First-principles data

| formula | theory | bond dissociation enthalpy at 298 K [kJ/mol] |
|---|---|---|
| the gas-phase reaction TiCl3(OiPr) → TiCl2(OiPr) + Cl | CCSD(T)//PBE0-D3(BJ) | 391.2 |